| compound | system | theory | remark | d_min(In-In) in the cluster [angstrom] | nearest-neighbor distance to a surface H atom [angstrom] | Bader net charge on the supported cluster (positive = electron-deficient) [e] | cluster net spin magnetic moment from Hirshfeld analysis [Bohr magnetons] | cluster–support adhesion energy, E_adh (gas-phase cluster fixed in the adsorbed geometry as reference, positive for binding) [eV] |
|---|---|---|---|---|---|---|---|---|
| a 3-atom In cluster on θ-TaN(0001), with a full layer of NH in the places of the next N | lowest flat-lying form | PBEsol | an idealized termination | 3.10 | 2.37 | 1.49 | 0.0 | 2.50 |